First-principles data

With r2SCAN, we obtain for Sb(S) in chalcopyrite LiInS₂ (6.25% Sb) a cell parameter a of 5.747 Å, a c lattice constant of 11.30 Å, an average nearest-neighbor distance at the 4-coordinate dopant site of 2.780 Å and a relative change in volume per atom of 2.402 %.
Calculations on Mg₂CdZnO₄ in No. 166 with PBEsol yield a V/N of 10.4 Å³ per atom.
With PBE+D3(BJ), we obtain for Hf₃SnSe₈ in No. 164 a DOS within ~0.4 eV of EF of 0.173 states/eV per atom.
Calculations on a freestanding sheet of TiS₃ in No. 11 (2 layers) with PBE+D3(BJ) yield an energy of cleavage of 0.47 J/m^2.